Relaxed structures from a DFT study of Hf(HCl)Cp2NCl adsorbed on Hf/N-terminated HfN(100)

They can include metastable forms and reference structures, such as a clean host or a free molecule. Learned potentials proposed many of the starting structures, and made any amorphous part.

A slab (C10Cl2H11Hf61N61), relaxed in rev-vdW-DF2 with the first 60 atoms held:
145
Lattice="13.205 0 0 -6.2141 11.6514 0 0 0 27.5" pbc="T T F"
N 0.01 0 6
Hf 8.166 0.388 6
N 3.117 0.777 6
Hf 11.273 1.165 6
N 6.224 1.554 6
Hf 1.175 1.942 6
N 9.331 2.33 6
Hf 4.282 2.719 6
N -0.767 3.107 6
Hf 7.389 3.495 6
N 2.34 3.884 6
Hf 10.496 4.272 6
N 5.447 4.661 6
Hf 0.398 5.049 6
N 8.554 5.437 6
Hf 3.505 5.826 6
N -1.544 6.214 6
Hf 6.613 6.603 6
N 1.563 6.991 6
Hf -3.485 7.379 6
N 4.671 7.768 6
Hf -0.378 8.156 6
N 7.778 8.544 6
Hf 2.729 8.933 6
N -2.32 9.321 6
Hf 5.836 9.71 6
N 0.787 10.098 6
Hf -4.262 10.486 6
N 3.894 10.875 6
Hf -1.155 11.263 6
Hf 0.01 0 8.265
N 8.166 0.388 8.265
Hf 3.117 0.777 8.265
N 11.273 1.165 8.265
Hf 6.224 1.554 8.265
N 1.175 1.942 8.265
Hf 9.331 2.33 8.265
N 4.282 2.719 8.265
Hf -0.767 3.107 8.265
N 7.389 3.495 8.265
Hf 2.34 3.884 8.265
N 10.496 4.272 8.265
Hf 5.447 4.661 8.265
N 0.398 5.049 8.265
Hf 8.554 5.437 8.265
N 3.505 5.826 8.265
Hf -1.544 6.214 8.265
N 6.613 6.603 8.265
Hf 1.563 6.991 8.265
N -3.485 7.379 8.265
Hf 4.671 7.768 8.265
N -0.378 8.156 8.265
Hf 7.778 8.544 8.265
N 2.729 8.933 8.265
Hf -2.32 9.321 8.265
N 5.836 9.71 8.265
Hf 0.787 10.098 8.265
N -4.262 10.486 8.265
Hf 3.894 10.875 8.265
N -1.155 11.263 8.265
Hf 8.149 0.4 10.528
Hf 11.284 1.162 10.521
Hf 1.174 1.933 10.537
Hf 4.307 2.727 10.5
Hf 7.363 3.49 10.523
Hf 10.502 4.271 10.529
Hf 0.405 5.044 10.531
Hf 3.538 5.843 10.527
Hf 6.579 6.611 10.528
Hf -3.494 7.385 10.524
Hf -0.377 8.154 10.527
Hf 2.757 8.918 10.512
Hf 5.84 9.68 10.53
Hf -4.274 10.49 10.538
Hf -1.151 11.284 10.523
N 3.12 0.784 10.59
N 6.221 1.561 10.592
N 9.327 2.332 10.576
N -0.762 3.102 10.562
N 2.354 3.89 10.6
N 5.447 4.661 10.604
N 8.539 5.435 10.588
N -1.546 6.216 10.561
N 1.577 6.989 10.58
N 4.673 7.77 10.594
N 7.774 8.537 10.577
N -2.321 9.333 10.571
N 0.793 10.095 10.58
N 3.895 10.873 10.579
N -6.208 11.639 10.595
N 4.293 2.724 12.629
Hf 9.334 2.33 12.712
Hf -0.763 3.116 12.713
Hf 8.571 5.437 12.715
Hf -1.537 6.212 12.708
Hf 1.555 6.984 12.716
Hf -2.318 9.318 12.711
N 5.84 9.717 12.747
Hf 0.785 10.098 12.712
Hf 3.892 10.889 12.71
Hf 0.004 0.005 12.804
Hf 3.119 0.794 12.762
N 11.26 1.172 12.809
N 7.395 3.504 12.802
Hf 2.344 3.859 12.758
N 3.503 5.836 12.794
N 6.609 6.585 12.803
N -3.467 7.366 12.809
Hf 7.812 8.538 12.781
N 2.716 8.94 12.785
N -4.254 10.492 12.849
N -1.156 11.256 12.823
N 8.161 0.389 12.868
Hf 6.208 1.544 12.907
N 1.177 1.944 12.856
N 10.494 4.271 12.863
Hf 5.431 4.658 12.91
N 0.413 5.048 12.874
N -0.372 8.159 12.861
Hf 4.664 7.807 13.153
N 4.707 8.079 15.108
C 5.573 1.811 15.217
C 4.96 4.124 15.207
C 4.105 1.946 15.343
C 3.756 3.285 15.339
H 7.083 3.449 15.403
H 3.406 1.113 15.514
H 2.735 3.668 15.496
Cl 8.142 8.174 15.456
Cl 6.324 11.423 15.481
H 5.992 0.931 15.738
C 6.068 3.183 15.739
H 4.891 5.12 15.679
Hf 5.942 9.026 16.18
H 6.077 3.192 16.855
H 3.611 7.928 17.873
H 5.943 6.614 18.148
C 4.567 8.378 18.119
H 4.09 10.564 18.23
C 5.802 7.689 18.251
C 4.827 9.764 18.29
C 6.813 8.649 18.554
C 6.213 9.925 18.583
H 7.869 8.434 18.702
H 6.722 10.872 18.746

A slab (C10Cl2H11Hf61N61), relaxed in rev-vdW-DF2 with the first 60 atoms held:
145
Lattice="13.205 0 0 -6.2141 11.6514 0 0 0 27.5" pbc="T T F"
N 0.01 0 6
Hf 8.166 0.388 6
N 3.117 0.777 6
Hf 11.273 1.165 6
N 6.224 1.554 6
Hf 1.175 1.942 6
N 9.331 2.33 6
Hf 4.282 2.719 6
N -0.767 3.107 6
Hf 7.389 3.495 6
N 2.34 3.884 6
Hf 10.496 4.272 6
N 5.447 4.661 6
Hf 0.398 5.049 6
N 8.554 5.437 6
Hf 3.505 5.826 6
N -1.544 6.214 6
Hf 6.613 6.603 6
N 1.563 6.991 6
Hf -3.485 7.379 6
N 4.671 7.768 6
Hf -0.378 8.156 6
N 7.778 8.544 6
Hf 2.729 8.933 6
N -2.32 9.321 6
Hf 5.836 9.71 6
N 0.787 10.098 6
Hf -4.262 10.486 6
N 3.894 10.875 6
Hf -1.155 11.263 6
Hf 0.01 0 8.265
N 8.166 0.388 8.265
Hf 3.117 0.777 8.265
N 11.273 1.165 8.265
Hf 6.224 1.554 8.265
N 1.175 1.942 8.265
Hf 9.331 2.33 8.265
N 4.282 2.719 8.265
Hf -0.767 3.107 8.265
N 7.389 3.495 8.265
Hf 2.34 3.884 8.265
N 10.496 4.272 8.265
Hf 5.447 4.661 8.265
N 0.398 5.049 8.265
Hf 8.554 5.437 8.265
N 3.505 5.826 8.265
Hf -1.544 6.214 8.265
N 6.613 6.603 8.265
Hf 1.563 6.991 8.265
N -3.485 7.379 8.265
Hf 4.671 7.768 8.265
N -0.378 8.156 8.265
Hf 7.778 8.544 8.265
N 2.729 8.933 8.265
Hf -2.32 9.321 8.265
N 5.836 9.71 8.265
Hf 0.787 10.098 8.265
N -4.262 10.486 8.265
Hf 3.894 10.875 8.265
N -1.155 11.263 8.265
Hf 8.159 0.383 10.492
Hf 11.241 1.172 10.517
Hf 1.2 1.957 10.508
Hf 4.263 2.711 10.511
Hf 7.412 3.472 10.52
Hf 10.479 4.262 10.526
Hf 0.42 5.032 10.533
Hf 3.488 5.799 10.531
Hf 6.623 6.614 10.524
Hf -3.479 7.386 10.533
Hf -0.365 8.174 10.542
Hf 2.708 8.933 10.535
Hf 5.829 9.701 10.528
Hf -4.249 10.507 10.534
Hf -1.149 11.281 10.543
N 0.002 0.01 10.568
N 3.12 0.788 10.642
N 6.228 1.556 10.586
N 9.326 2.321 10.592
N -0.774 3.104 10.578
N 5.456 4.656 10.582
N 8.551 5.435 10.567
N -1.533 6.208 10.581
N 1.56 6.987 10.582
N 4.658 7.75 10.571
N 7.788 8.559 10.56
N -2.31 9.335 10.587
N 0.785 10.108 10.604
N 3.884 10.87 10.552
N 2.344 3.872 10.678
N 8.172 0.385 12.63
N 1.047 1.918 12.669
N 4.406 2.762 12.682
Hf -0.791 3.108 12.706
Hf 5.469 4.681 12.704
Hf 8.568 5.452 12.713
Hf -1.551 6.223 12.714
Hf 1.567 6.957 12.739
Hf 4.679 7.78 12.712
Hf 7.775 8.544 12.711
Hf -2.321 9.326 12.735
Hf 3.898 10.856 12.712
Hf 6.974 11.632 12.696
N 11.267 1.158 12.828
Hf 6.242 1.559 12.802
N 7.402 3.517 12.797
N 0.395 5.019 12.799
N 3.514 5.795 12.809
N 2.725 8.916 12.843
N -1.182 11.277 12.816
N 10.486 4.264 12.864
N 6.615 6.61 12.859
N -3.477 7.388 12.868
N -0.368 8.163 12.87
N 5.836 9.699 12.871
N -4.261 10.517 12.866
Hf 3.089 0.84 12.951
Hf 9.313 2.289 12.956
Hf 0.821 10.119 12.962
Hf 2.363 3.793 13.083
N 2.779 2.143 14.603
H 3.541 11.084 14.883
C 8.802 1.494 15.143
C 1.272 10.977 15.141
C 6.619 0.531 15.288
C 7.332 1.705 15.288
C 2.686 11.602 15.413
H 5.543 0.484 15.483
H 6.88 2.68 15.494
Cl 1.93 5.097 15.564
H -0.671 2.147 15.816
H 9.363 2.074 15.899
H 1.018 10.21 15.897
H 0.99 0.035 16.146
Hf 2.414 2.818 16.35
H 2.981 11.423 16.466
C 0.043 2.013 16.63
C 0.9 0.894 16.809
Cl 4.544 3.004 17.421
C 0.243 2.9 17.726
H -0.261 3.853 17.871
C 1.641 1.103 18.005
H 2.398 0.437 18.413
C 1.22 2.334 18.578
H 1.62 2.783 19.484

A slab (C10Cl2H11Hf61N61), relaxed in rev-vdW-DF2 with the first 60 atoms held:
145
Lattice="13.205 0 0 -6.2141 11.6514 0 0 0 27.5" pbc="T T F"
N 0.01 0 6
Hf 8.166 0.388 6
N 3.117 0.777 6
Hf 11.273 1.165 6
N 6.224 1.554 6
Hf 1.175 1.942 6
N 9.331 2.33 6
Hf 4.282 2.719 6
N -0.767 3.107 6
Hf 7.389 3.495 6
N 2.34 3.884 6
Hf 10.496 4.272 6
N 5.447 4.661 6
Hf 0.398 5.049 6
N 8.554 5.437 6
Hf 3.505 5.826 6
N -1.544 6.214 6
Hf 6.613 6.603 6
N 1.563 6.991 6
Hf -3.485 7.379 6
N 4.671 7.768 6
Hf -0.378 8.156 6
N 7.778 8.544 6
Hf 2.729 8.933 6
N -2.32 9.321 6
Hf 5.836 9.71 6
N 0.787 10.098 6
Hf -4.262 10.486 6
N 3.894 10.875 6
Hf -1.155 11.263 6
Hf 0.01 0 8.265
N 8.166 0.388 8.265
Hf 3.117 0.777 8.265
N 11.273 1.165 8.265
Hf 6.224 1.554 8.265
N 1.175 1.942 8.265
Hf 9.331 2.33 8.265
N 4.282 2.719 8.265
Hf -0.767 3.107 8.265
N 7.389 3.495 8.265
Hf 2.34 3.884 8.265
N 10.496 4.272 8.265
Hf 5.447 4.661 8.265
N 0.398 5.049 8.265
Hf 8.554 5.437 8.265
N 3.505 5.826 8.265
Hf -1.544 6.214 8.265
N 6.613 6.603 8.265
Hf 1.563 6.991 8.265
N -3.485 7.379 8.265
Hf 4.671 7.768 8.265
N -0.378 8.156 8.265
Hf 7.778 8.544 8.265
N 2.729 8.933 8.265
Hf -2.32 9.321 8.265
N 5.836 9.71 8.265
Hf 0.787 10.098 8.265
N -4.262 10.486 8.265
Hf 3.894 10.875 8.265
N -1.155 11.263 8.265
Hf 8.157 0.391 10.528
Hf 11.28 1.162 10.53
Hf 1.177 1.939 10.53
Hf 4.307 2.741 10.527
Hf 7.36 3.512 10.533
Hf 10.488 4.28 10.528
Hf 0.395 5.05 10.53
Hf 3.53 5.813 10.513
Hf 6.608 6.57 10.528
Hf -3.49 7.368 10.536
Hf -0.382 8.159 10.53
Hf 2.727 8.935 10.531
Hf 5.84 9.71 10.529
Hf -4.26 10.486 10.534
Hf -1.149 11.27 10.532
N 3.127 0.788 10.579
N 6.227 1.561 10.575
N 9.323 2.335 10.57
N -0.769 3.109 10.562
N 2.347 3.885 10.576
N 5.445 4.663 10.595
N 8.548 5.43 10.595
N -1.546 6.216 10.565
N 1.571 6.987 10.576
N 4.675 7.762 10.578
N 7.774 8.53 10.581
N -2.323 9.321 10.565
N 0.785 10.099 10.568
N 3.892 10.877 10.562
N -6.198 11.649 10.56
Hf 0.01 0.003 12.717
Hf 3.115 0.765 12.724
Hf 9.359 2.319 12.698
Hf -0.763 3.106 12.713
Hf 2.321 3.883 12.713
Hf -1.539 6.212 12.716
Hf 1.554 6.999 12.715
Hf 4.666 7.786 12.716
Hf 7.784 8.555 12.722
Hf -2.315 9.32 12.716
Hf 0.79 10.099 12.726
Hf 3.897 10.874 12.712
N 8.18 0.389 12.816
Hf 6.222 1.523 12.772
N 4.273 2.723 12.785
N 7.393 3.494 12.774
N 10.504 4.262 12.827
Hf 8.57 5.428 12.808
N 3.484 5.841 12.774
N 6.614 6.613 12.795
N -1.157 11.258 12.839
N 11.277 1.164 12.863
N 1.183 1.943 12.865
N 0.402 5.053 12.862
N -3.488 7.378 12.853
N -0.379 8.156 12.863
N 2.729 8.93 12.865
N 5.841 9.705 12.862
N -4.259 10.485 12.862
Hf 5.411 4.688 13.115
H 7.15 2.479 14.713
N 5.323 4.741 15.092
C 6.672 1.782 15.431
H 4.466 2.325 15.391
Cl 8.651 5.021 15.547
C 5.252 1.647 15.72
H 8.396 0.433 15.918
C 7.333 0.652 16.015
Hf 6.497 4.019 16.37
C 5.099 0.486 16.49
C 0.149 11.519 16.652
H 4.154 0.117 16.887
H 0.336 10.592 17.192
H 5.016 6.258 17.914
H 8.092 0.685 18.111
H 3.968 3.786 18.14
C 5.555 5.362 18.211
C 5.004 4.058 18.324
C 6.941 5.275 18.516
H 7.65 6.099 18.502
C 6.05 3.171 18.717
C 7.24 3.926 18.85
H 5.947 2.099 18.871
Cl 8.933 0.606 19.117
H 8.217 3.529 19.112

A slab (C10Cl2H11Hf61N61), relaxed in rev-vdW-DF2 with the first 60 atoms held:
145
Lattice="13.205 0 0 -6.2141 11.6514 0 0 0 27.5" pbc="T T F"
N 0.01 0 6
Hf 8.166 0.388 6
N 3.117 0.777 6
Hf 11.273 1.165 6
N 6.224 1.554 6
Hf 1.175 1.942 6
N 9.331 2.33 6
Hf 4.282 2.719 6
N -0.767 3.107 6
Hf 7.389 3.495 6
N 2.34 3.884 6
Hf 10.496 4.272 6
N 5.447 4.661 6
Hf 0.398 5.049 6
N 8.554 5.437 6
Hf 3.505 5.826 6
N -1.544 6.214 6
Hf 6.613 6.603 6
N 1.563 6.991 6
Hf -3.485 7.379 6
N 4.671 7.768 6
Hf -0.378 8.156 6
N 7.778 8.544 6
Hf 2.729 8.933 6
N -2.32 9.321 6
Hf 5.836 9.71 6
N 0.787 10.098 6
Hf -4.262 10.486 6
N 3.894 10.875 6
Hf -1.155 11.263 6
Hf 0.01 0 8.265
N 8.166 0.388 8.265
Hf 3.117 0.777 8.265
N 11.273 1.165 8.265
Hf 6.224 1.554 8.265
N 1.175 1.942 8.265
Hf 9.331 2.33 8.265
N 4.282 2.719 8.265
Hf -0.767 3.107 8.265
N 7.389 3.495 8.265
Hf 2.34 3.884 8.265
N 10.496 4.272 8.265
Hf 5.447 4.661 8.265
N 0.398 5.049 8.265
Hf 8.554 5.437 8.265
N 3.505 5.826 8.265
Hf -1.544 6.214 8.265
N 6.613 6.603 8.265
Hf 1.563 6.991 8.265
N -3.485 7.379 8.265
Hf 4.671 7.768 8.265
N -0.378 8.156 8.265
Hf 7.778 8.544 8.265
N 2.729 8.933 8.265
Hf -2.32 9.321 8.265
N 5.836 9.71 8.265
Hf 0.787 10.098 8.265
N -4.262 10.486 8.265
Hf 3.894 10.875 8.265
N -1.155 11.263 8.265
Hf 8.172 0.377 10.523
Hf 11.257 1.158 10.518
Hf 1.21 1.947 10.499
Hf 4.269 2.73 10.511
Hf 7.38 3.512 10.507
Hf 10.493 4.279 10.521
Hf 0.417 5.034 10.541
Hf 3.513 5.787 10.537
Hf 6.617 6.611 10.519
Hf -3.495 7.415 10.535
Hf -0.388 8.162 10.539
Hf 2.721 8.921 10.541
Hf 5.845 9.682 10.523
Hf -4.254 10.492 10.51
Hf -1.185 11.269 10.541
N 6.228 1.553 10.58
N 9.32 2.334 10.558
N -0.767 3.099 10.557
N 5.458 4.668 10.605
N 8.557 5.454 10.577
N -1.546 6.218 10.575
N 1.566 6.976 10.585
N 4.667 7.744 10.584
N 7.776 8.554 10.596
N -2.325 9.328 10.599
N 0.773 10.103 10.573
N 3.898 10.857 10.558
N -6.207 11.649 10.567
N 3.121 0.791 10.662
N 2.343 3.871 10.66
N 1.037 1.905 12.641
Hf 6.253 1.553 12.708
Hf 9.338 2.323 12.699
N 4.416 2.746 12.65
Hf -0.8 3.101 12.691
Hf 8.571 5.435 12.712
Hf -1.543 6.22 12.711
Hf 1.559 6.976 12.73
Hf 4.662 7.773 12.724
Hf 0.794 10.083 12.721
N -4.278 10.513 12.674
Hf 3.879 10.865 12.706
Hf 6.971 11.631 12.697
N 7.412 3.494 12.791
N 3.49 5.789 12.818
N 6.626 6.624 12.783
N -3.482 7.367 12.801
Hf -2.351 9.383 12.819
N 5.832 9.694 12.842
N -1.161 11.312 12.835
N 8.168 0.384 12.859
N 11.265 1.153 12.856
N 10.491 4.276 12.861
Hf 5.478 4.668 12.934
N 0.413 5.012 12.878
N -0.392 8.16 12.879
Hf 7.792 8.549 12.936
N 2.72 8.915 12.876
Hf 3.087 0.865 13.02
Hf 2.366 3.778 12.994
N 2.719 2.345 14.562
H 1.377 0.072 14.667
H -2.753 8.307 15.347
C 8.262 8.873 15.277
C -3.494 9.115 15.283
Cl 5.534 4.741 15.364
C -3.181 10.463 15.381
H -0.897 1.884 15.496
H -2.17 10.84 15.556
C -4.442 11.256 15.64
H 0.408 4.264 15.689
H 6.702 10.435 15.695
H 7.965 7.931 15.768
C 7.729 10.148 15.984
Hf 2.214 1.724 16.343
C -0.283 2.229 16.332
C 0.394 3.471 16.435
H 7.72 9.981 17.08
C -0.044 1.494 17.528
Cl 4.199 1.465 17.635
C 1.071 3.494 17.686
H 12.779 0.501 17.753
H 1.697 4.302 18.058
C 0.779 2.281 18.368
H 1.166 1.991 19.341

A slab (C10Cl2H11Hf61N61), relaxed in rev-vdW-DF2 with the first 60 atoms held:
145
Lattice="13.205 0 0 -6.2141 11.6514 0 0 0 27.5" pbc="T T F"
N 0.01 0 6
Hf 8.166 0.388 6
N 3.117 0.777 6
Hf 11.273 1.165 6
N 6.224 1.554 6
Hf 1.175 1.942 6
N 9.331 2.33 6
Hf 4.282 2.719 6
N -0.767 3.107 6
Hf 7.389 3.495 6
N 2.34 3.884 6
Hf 10.496 4.272 6
N 5.447 4.661 6
Hf 0.398 5.049 6
N 8.554 5.437 6
Hf 3.505 5.826 6
N -1.544 6.214 6
Hf 6.613 6.603 6
N 1.563 6.991 6
Hf -3.485 7.379 6
N 4.671 7.768 6
Hf -0.378 8.156 6
N 7.778 8.544 6
Hf 2.729 8.933 6
N -2.32 9.321 6
Hf 5.836 9.71 6
N 0.787 10.098 6
Hf -4.262 10.486 6
N 3.894 10.875 6
Hf -1.155 11.263 6
Hf 0.01 0 8.265
N 8.166 0.388 8.265
Hf 3.117 0.777 8.265
N 11.273 1.165 8.265
Hf 6.224 1.554 8.265
N 1.175 1.942 8.265
Hf 9.331 2.33 8.265
N 4.282 2.719 8.265
Hf -0.767 3.107 8.265
N 7.389 3.495 8.265
Hf 2.34 3.884 8.265
N 10.496 4.272 8.265
Hf 5.447 4.661 8.265
N 0.398 5.049 8.265
Hf 8.554 5.437 8.265
N 3.505 5.826 8.265
Hf -1.544 6.214 8.265
N 6.613 6.603 8.265
Hf 1.563 6.991 8.265
N -3.485 7.379 8.265
Hf 4.671 7.768 8.265
N -0.378 8.156 8.265
Hf 7.778 8.544 8.265
N 2.729 8.933 8.265
Hf -2.32 9.321 8.265
N 5.836 9.71 8.265
Hf 0.787 10.098 8.265
N -4.262 10.486 8.265
Hf 3.894 10.875 8.265
N -1.155 11.263 8.265
Hf 8.145 0.398 10.523
Hf 11.276 1.164 10.531
Hf 1.183 1.936 10.53
Hf 4.313 2.724 10.529
Hf 7.354 3.5 10.535
Hf 10.483 4.282 10.532
Hf 0.394 5.049 10.53
Hf 3.535 5.807 10.513
Hf 6.61 6.562 10.527
Hf -3.477 7.39 10.533
Hf -0.4 8.172 10.523
Hf 2.727 8.935 10.53
Hf 5.836 9.71 10.53
Hf -4.239 10.486 10.525
Hf -1.164 11.271 10.495
N 3.126 0.786 10.593
N 6.224 1.55 10.609
N 9.317 2.334 10.589
N -0.772 3.11 10.562
N 2.351 3.882 10.581
N 5.447 4.654 10.586
N 8.55 5.435 10.598
N -1.545 6.222 10.571
N 1.566 6.989 10.577
N 4.678 7.756 10.57
N 7.779 8.537 10.588
N -2.319 9.329 10.594
N 0.778 10.103 10.56
N 3.886 10.881 10.562
N -6.193 11.645 10.563
N -1.153 11.263 12.63
Hf -0.001 0.008 12.708
Hf 9.343 2.326 12.722
Hf -0.764 3.105 12.711
Hf 2.322 3.887 12.714
Hf -1.54 6.212 12.716
Hf 1.56 6.998 12.707
Hf 4.663 7.778 12.706
Hf 7.779 8.553 12.717
Hf 0.805 10.089 12.719
Hf 3.897 10.867 12.71
N 8.169 0.392 12.825
Hf 3.1 0.776 12.81
N 4.278 2.722 12.758
N 7.393 3.468 12.802
N 10.5 4.267 12.834
Hf 8.567 5.436 12.807
N 3.489 5.833 12.786
N 6.614 6.61 12.79
N -3.476 7.403 12.827
N -0.379 8.158 12.835
N -4.275 10.479 12.803
N 11.268 1.165 12.866
N 1.18 1.941 12.878
N 0.402 5.055 12.862
N 2.729 8.927 12.871
N 5.84 9.703 12.867
Hf 6.205 1.501 12.971
Hf -2.292 9.363 12.96
Hf 5.425 4.652 13.155
H 0.392 10.24 14.892
C 5.725 0.681 15.144
N 5.34 4.615 15.104
C -1.875 10.219 15.14
C 4.279 0.957 15.293
C -2.7 11.464 15.272
C -0.441 10.795 15.421
H 3.896 1.967 15.473
Cl 8.707 5.496 15.471
H -3.776 11.447 15.475
H 5.997 8.243 15.629
H 6.325 1.27 15.861
H -2.163 9.472 15.903
Hf 6.447 5.205 16.528
H 3.816 6.873 16.464
H -0.154 10.612 16.476
C 5.909 7.672 16.556
C 4.757 6.972 16.999
C 6.922 7.537 17.549
H 7.926 7.951 17.495
Cl 6.784 3.305 17.926
C 5.072 6.375 18.25
C 6.403 6.746 18.597
H 4.411 5.751 18.846
H 6.94 6.423 19.485

A slab (C10Cl2H11Hf61N61), relaxed in rev-vdW-DF2 with the first 60 atoms held:
145
Lattice="13.205 0 0 -6.2141 11.6514 0 0 0 27.5" pbc="T T F"
N 0.01 0 6
Hf 8.166 0.388 6
N 3.117 0.777 6
Hf 11.273 1.165 6
N 6.224 1.554 6
Hf 1.175 1.942 6
N 9.331 2.33 6
Hf 4.282 2.719 6
N -0.767 3.107 6
Hf 7.389 3.495 6
N 2.34 3.884 6
Hf 10.496 4.272 6
N 5.447 4.661 6
Hf 0.398 5.049 6
N 8.554 5.437 6
Hf 3.505 5.826 6
N -1.544 6.214 6
Hf 6.613 6.603 6
N 1.563 6.991 6
Hf -3.485 7.379 6
N 4.671 7.768 6
Hf -0.378 8.156 6
N 7.778 8.544 6
Hf 2.729 8.933 6
N -2.32 9.321 6
Hf 5.836 9.71 6
N 0.787 10.098 6
Hf -4.262 10.486 6
N 3.894 10.875 6
Hf -1.155 11.263 6
Hf 0.01 0 8.265
N 8.166 0.388 8.265
Hf 3.117 0.777 8.265
N 11.273 1.165 8.265
Hf 6.224 1.554 8.265
N 1.175 1.942 8.265
Hf 9.331 2.33 8.265
N 4.282 2.719 8.265
Hf -0.767 3.107 8.265
N 7.389 3.495 8.265
Hf 2.34 3.884 8.265
N 10.496 4.272 8.265
Hf 5.447 4.661 8.265
N 0.398 5.049 8.265
Hf 8.554 5.437 8.265
N 3.505 5.826 8.265
Hf -1.544 6.214 8.265
N 6.613 6.603 8.265
Hf 1.563 6.991 8.265
N -3.485 7.379 8.265
Hf 4.671 7.768 8.265
N -0.378 8.156 8.265
Hf 7.778 8.544 8.265
N 2.729 8.933 8.265
Hf -2.32 9.321 8.265
N 5.836 9.71 8.265
Hf 0.787 10.098 8.265
N -4.262 10.486 8.265
Hf 3.894 10.875 8.265
N -1.155 11.263 8.265
Hf 8.156 0.391 10.53
Hf 11.28 1.163 10.529
Hf 1.176 1.94 10.53
Hf 4.308 2.739 10.53
Hf 7.364 3.513 10.53
Hf 10.488 4.281 10.529
Hf 0.395 5.05 10.53
Hf 3.53 5.811 10.514
Hf 6.609 6.569 10.525
Hf -3.49 7.367 10.534
Hf -0.382 8.159 10.53
Hf 2.727 8.936 10.531
Hf 5.839 9.71 10.529
Hf -4.261 10.486 10.533
Hf -1.15 11.27 10.533
N 3.126 0.788 10.578
N 6.226 1.562 10.577
N 9.323 2.335 10.574
N -0.77 3.109 10.562
N 2.348 3.884 10.577
N 5.447 4.661 10.592
N 8.549 5.431 10.598
N -1.546 6.217 10.566
N 1.571 6.987 10.576
N 4.675 7.761 10.578
N 7.773 8.53 10.58
N -2.324 9.32 10.565
N 0.785 10.098 10.563
N 3.892 10.878 10.561
N -6.199 11.649 10.56
Hf 0.008 0.003 12.716
Hf 3.109 0.768 12.722
Hf 9.357 2.321 12.703
Hf -0.763 3.106 12.714
Hf 2.324 3.882 12.716
Hf -1.538 6.212 12.717
Hf 1.555 6.999 12.715
Hf 4.666 7.784 12.716
Hf 7.782 8.556 12.72
Hf -2.315 9.321 12.715
Hf 0.79 10.096 12.719
Hf 3.899 10.872 12.711
N 8.18 0.391 12.823
Hf 6.221 1.519 12.78
N 4.273 2.715 12.802
N 7.4 3.49 12.77
N 10.502 4.264 12.833
Hf 8.57 5.436 12.82
N 3.486 5.838 12.779
N 6.616 6.616 12.784
N -3.487 7.381 12.844
N -1.161 11.259 12.85
N 11.277 1.165 12.863
N 1.181 1.942 12.863
N 0.402 5.052 12.863
N -0.38 8.157 12.864
N 2.729 8.93 12.867
N 5.84 9.704 12.862
N -4.261 10.485 12.86
Hf 5.423 4.68 13.097
H 7.066 2.477 14.754
N 5.403 4.754 15.067
C 6.576 1.726 15.4
H 8.128 0.113 15.517
Cl 8.598 5.257 15.536
C 7.217 0.558 15.916
H 4.607 2.658 15.968
C 5.418 1.967 16.223
Hf 6.464 4.28 16.54
C 6.423 0.051 16.972
H 4.385 6.497 17.098
C 5.338 0.919 17.168
H 8.087 1.516 17.16
H 0.422 10.802 17.546
C 5.071 5.943 17.732
H 6.931 7.184 17.67
Cl 8.659 2.568 17.816
H 4.539 0.789 17.897
C 6.414 6.294 18.022
H 3.871 4.143 18.3
C 4.808 4.693 18.351
C 6.966 5.283 18.86
C 5.979 4.293 19.058
H 7.986 5.256 19.237
H 6.102 3.367 19.614
